Crystal, Symmetry, Case, Functional, C_Q(⁶⁹Ga) [MHz], Spin-up minus spin-down electron count in the atom's Voronoi cell [electrons]
β-gallia, C2/m, "Cr dopant on a Ga site, charge +1, spin 1, on the Ga site with 6 O at a mean 2.00 Å, about Cs symmetry, nucleus: Ga with 6 O at 1.93 to 2.10 Å, 3.06 Å from the atom with the most spin, mean of 2 alike", DD-PBE0 on HSE06 geometries, 16.4, 0.005
wurtzite gallium(III) nitride, P6_3mc, "complex formed by a B dopant on a Ga site and the N self-interstitial, charge 0, spin 1/2, about Cs symmetry, nucleus: Ga with 4 N at 1.94 to 1.97 Å, 4.28 Å from the atom with the most spin, mean of 2 alike", r2SCAN on HSE06 geometries, 5.12, 0.004